First-principles data

At the r2SCAN+rVV10 level, the reaction HF(g) → HF(surface, split or whole) on HF-covered 4H-SiC(112̄0) (11.2 HF per nm², starting from the bare surface) (1.07 nm² cell) (remark: this method missed its lab check on metals; a rebuilt layer, which a real surface needn't reach) shows a mean reaction energy (from zero up to this coverage) of -3.17 eV and a mean reaction energy (from 7.5 per nm² up to this coverage) of -1.32 eV. At the HSE06//r2SCAN+rVV10 level, the reaction HF(g) → HF(surface, split or whole) on Ge(111), with one H on each top Ge atom, after adsorbing 1.6 HF per nm² (1.25 nm² cell) (remark: r2SCAN+rVV10 missed its lab check on metals; a rebuilt layer, which a real surface needn't reach) shows a mean reaction energy (from zero up to this coverage) of 0.07 eV and a mean reaction energy (from 0.8 per nm² up to this coverage) of -0.35 eV. At the rev-vdW-DF2//r2SCAN+rVV10 level, the reaction H(g) → H(surface) on diamond(111), with one H on each top C atom, after adsorbing 4.6 H per nm² (0.88 nm² cell) (remark: r2SCAN+rVV10 missed its lab check on metals; a rebuilt layer, which a real surface needn't reach) shows a mean reaction energy (from zero up to this coverage) of -1.59 eV. According to HSE06//r2SCAN+rVV10, the reaction HCl(g) → Cl(surface) + 1/2 H2(g) on clean (2×2) adatom-reconstructed Si(111) surface, with rest atoms, after uptake of 1.3 Cl atoms/nm² (1.53 nm² cell) (remark: r2SCAN+rVV10 missed its lab check on metals) has a mean reaction energy (from zero up to this coverage) of -1.65 eV. At the RPBE//r2SCAN+rVV10 level, the reaction HBr(g) → Br(surface) + 1/2 H2(g) on bare Rh(111) following bromine adsorption, 12.1 × 10¹⁴ cm⁻² Br added (0.75 nm² cell) (remark: r2SCAN+rVV10 missed its lab check; a rebuilt layer, which a real surface needn't reach; r2SCAN+rVV10's magnetism here may be an artefact) shows a mean reaction energy (from zero up to this coverage) of -0.23 eV.